Within DFT (LDA), monoclinic yttrium niobate in P2/c, monoclinic is found to have an electron effective mass m* of 1.80 mₑ.

rhombohedral Na2ScInBr6 in R3, rhombohedral was studied in DFT (r2SCAN), where its electron effective mass m* equals 2.16 mₑ.

triclinic Pb3Sn3Se4S2 in P1, triclinic was studied in DFT (LDA) (remark: doubtful: the gap is so narrow that the bands may be inverted), where its electron effective mass m* equals 0.23 mₑ.

Within DFT (r2SCAN), tetragonal SrAuSF in P4/nmm, tetragonal is found to have an electron effective mass m* of 0.35 mₑ.

Within EV93, tetragonal ordered Mg0.6Zn0.4Se in I-4m2, tetragonal is found to have an electron effective mass m* of 0.21 mₑ.

orthorhombic Mg2ZrO4 in Pbam, orthorhombic was studied in DFT (r2SCAN), where its electron effective mass m* equals 1.31 mₑ.

cubic CdSc2O4 in Fd-3m, cubic was studied in DFT (r2SCAN), where its electron effective mass m* equals 0.39 mₑ.

Within DFT-PBEsol, tetragonal BeCdSe2 in I-42d, tetragonal is found to have an electron effective mass m* of 0.16 mₑ.

tetragonal AlGe2Sb in I-42d, tetragonal was studied in HISS (remark: doubtful), where its electron effective mass m* equals 0.29 mₑ.

rhombohedral InAlO3 in R-3, rhombohedral was studied in DFT-PBEsol, where its electron effective mass m* equals 0.27 mₑ.

Within LAK, trigonal K3HF2 in P-3m1, trigonal is found to have an electron effective mass m* of 0.55 mₑ.

Within DFT (r2SCAN), orthorhombic CdHgZnTe3 in Imm2, orthorhombic is found to have an electron effective mass m* of 0.06 mₑ.

Within HLE17, rhombohedral ordered AlP0.6Sb0.4 in R3m, rhombohedral is found to have an electron effective mass m* of 0.25 mₑ.

Within DFT-PBEsol, hexagonal BeZn2STe2 in P6_3mc, hexagonal is found to have an electron effective mass m* of 0.16 mₑ.

orthorhombic K2Li2ZrSe4 in C222, orthorhombic was studied in r2SCAN+D3(BJ)-ATM, where its electron effective mass m* equals 1.17 mₑ.

Within hybrid DFT (HSE06), trigonal lead metavanadate in P-31m, trigonal (remark: doubtful) is found to have an electron effective mass m* of 1.69 mₑ.

Within r2SCAN-L, NbOCl2Br in C2/m is found to have an electron effective mass m* of 1.24 mₑ.

Within DFT-PBEsol, Mg5ZnSSe2Te3 in Pm is found to have an electron effective mass m* of 0.18 mₑ.

trigonal Ba3Ga3Ge2SbO14 in P321, trigonal was studied in DFT-PBEsol, where its electron effective mass m* equals 0.37 mₑ.

monoclinic Sn3Ge3SeSTe4 in Cm, monoclinic was studied in optPBE-vdW (remark: doubtful), where its electron effective mass m* equals 0.24 mₑ.

Within DFT-PBEsol, rhombohedral MgB2GeO6 in R-3, rhombohedral is found to have an electron effective mass m* of 1.05 mₑ.

Ba4FeCoO6 in C2/m was studied in HISS (remark: doubtful), where its electron effective mass m* equals 0.50 mₑ.

monoclinic CuGe2As3 in Cc, monoclinic was studied in HISS (remark: doubtful), where its electron effective mass m* equals 0.05 mₑ.

trigonal ordered AlP0.25As0.25Sb0.5 in P3m1, trigonal was studied in DFT-PBEsol, where its electron effective mass m* equals 0.21 mₑ.

Within DFT (r2SCAN), monoclinic ordered Ba0.5Sr0.5CO3 in P2_1/m, monoclinic is found to have an electron effective mass m* of 0.81 mₑ.

monoclinic CaLi2SiSTe3 in Cm, monoclinic was studied in DFT (r2SCAN), where its electron effective mass m* equals 0.40 mₑ.

Within DFT-PBEsol, rhombohedral Pb4SnSTe4 in R-3m, rhombohedral (remark: doubtful: the gap is so narrow that the bands may be inverted) is found to have an electron effective mass m* of 0.12 mₑ.

Within TASK, orthorhombic magnesium titanate in Cmcm, orthorhombic is found to have an electron effective mass m* of 1.23 mₑ.

Within DFT-PBEsol, triclinic RbCdBiBr3Cl3 in P1, triclinic (remark: doubtful) is found to have an electron effective mass m* of 0.93 mₑ.

rhombohedral ScAuO2 in R-3m, rhombohedral was studied in PBEsol+U, where its electron effective mass m* equals 0.61 mₑ.

Within DFT-PBEsol, CaAl2O4 in Fd-3m is found to have an electron effective mass m* of 0.36 mₑ.

Within TASK, YScGaN3 in P3m1 is found to have an electron effective mass m* of 0.40 mₑ.